ScSbSe2Te in R3m, sheet, 1 layer
functional: LDA
remark: doubtful
electron affinity: 4.15 eV

ordered Sn0.75Si0.25 in P3m1, no. 156, (11-20) surface plane, d_slab = 4.4 Å, hydrogen termination
functional: PBEsol
electron affinity: 3.10 eV

CdI2-type MgCl2, sheet, 3 monolayers
functional: rev-vdW-DF2
electron affinity: 2.59 eV

GaAl2As3 in Imm2, no. 44, (010) surface plane, slab thickness = 6.1 Å
functional: PBE
electron affinity: 4.83 eV

Cd2SeTe in P3m1, (11-20) surface, 6.8 Å film
functional: PBE0@PBE
electron affinity: 3.44 eV

GeSe2 in I-42d, (110) surface, 10.7 Å film
functional: PBEsol
electron affinity: 4.74 eV

w-BN in P63mc, (11-20) surface, 8.9 Å film
functional: HSE06
electron affinity: 2.25 eV
experiment: BN (cubic, F-43m): electron affinity -0.3 eV

Sn2CGe in P3m1, no. 156, (11-20) surface plane, slab thickness = 3.9 Å
functional: PBEsol
electron affinity: 4.18 eV

ordered ZnS0.6Te0.4 in C2, no. 5, (100) surface plane, slab thickness = 8.9 Å
functional: PBEsol
electron affinity: 4.15 eV

Cd3Zn2S5 in Cm, (010) surface, 4.0 Å film
functional: HSEsol
electron affinity: 3.45 eV

SiO2 in Pna21, no. 33, (010) surface plane, slab thickness = 14.2 Å
functional: PBE
electron affinity: 4.36 eV
experiment: SiO2 (amorphous): electron affinity 0.9 eV (300 K, approximate)

HfSn3Se8 in P-3m1, no. 164, sheet, 1-layer
functional: optB88-vdW
electron affinity: 5.93 eV